Calculated properties

Task: estimate the optB88-vdW result for a (010)-oriented Sc4AuSe3 surface (P2/c, No. 13) (7.7 Å thin film).
Answer: electronic density of states near the Fermi level (within about 0.2 eV) 1.074 states/eV per atom

Q: What does v2-sregTM give for a (010)-oriented WMoIrAg surface (Pmm2, No. 25) (15.7 Å thin film)?
A: The electronic density of states near the Fermi level (within about 0.2 eV) is 0.801 states/eV per atom.